Simulation summary

1T-PtSe2 (P-3m1), sheet, 2 layers by PBE → IP 4.71 eV
TiGaSb (Fdd2, #43) by rev-vdW-DF2 → average DOS within approximately ±0.2 eV of the Fermi level 0.399 states/eV per atom
antifluorite diberyllium boride (110) surface (Fm-3m, #225), film 9.7 angstroms in thickness by PET-OMat-S (machine-learned potential) → surface energy 1.93 J/m²
In3P2As (11-20) surface (P3m1, #156), film 4.3 angstroms in thickness by PBE+D3(BJ) → E_vac − E_CBM 3.34 eV